Simulation summary

According to r2SCAN meta-GGA, a V(Ti)⁰ center in GaTi2C MAX phase (Ti-rich) has a formation enthalpy of 5.5 eV.
At the r2SCAN meta-GGA level, a V(B)⁰ center in Rh2YB2C in I4/mmm, #139 (B-rich) shows a formation enthalpy of 1.3 eV.
According to r2SCAN+rVV10, a neutral Se vacancy in Hg2ZnSe3 in Cc (site 4a at 0.12 0.26 0.89, Se-rich) has a formation enthalpy of 1.6 eV.
At the r2SCAN+rVV10 level, a neutral Te vacancy in HgCd3Te4 in P-4m2 (site 2g at 0 0.5 0.13, Te-rich) shows a formation enthalpy of 1.8 eV.
According to r2SCAN meta-GGA, a v(V)⁰ center in SnVRh2 in I4/mmm, #139 (V-rich) has a formation enthalpy of 1.4 eV.
At the r2SCAN meta-GGA level, a neutral Nb vacancy in Nb2OsB2 in P4/mnc (Nb-rich) shows a formation enthalpy of 3.4 eV.
At the r2SCAN+rVV10 level, a V(Si)⁰ center in EuCsSiS4 in P212121, #19 (Si-rich) (remark: ends as S on Si's site beside a vacancy of S) shows a formation enthalpy of 2.5 eV.
According to r2SCAN+U, a V(Ca)⁰ center in Ni4CaO8 in R-3m, #166 (Ca-rich) has a formation enthalpy of 9.1 eV.
At the r2SCAN meta-GGA level, a V(In)⁰ center in In2Ca3Si3O12 garnet (In-rich) shows a formation enthalpy of 10.2 eV.
At the r2SCAN meta-GGA level, a neutral Ca vacancy in Ba2CaAg2 in P4/mbm (Ca-rich) shows a formation enthalpy of 0.6 eV.
At the r2SCAN meta-GGA level, a V(W)⁰ center in WHoB4 in Pbam, #55 (W-rich) shows a formation enthalpy of 3.4 eV.
According to r2SCAN meta-GGA, a V(Ta)⁰ center in B-tantalum pentoxide (Ta-rich) has a formation enthalpy of 14.8 eV.